Simulation summary

Crystal  Case  Functional  Remark  Alloy formation energy referenced to the corresponding GaSe and GaS sheets [meV per atom]
Ga6SeS5  free-standing 2D crystal  PBE+D3(BJ)  doubtful: it includes the strain energy of another functional's geometry  1.788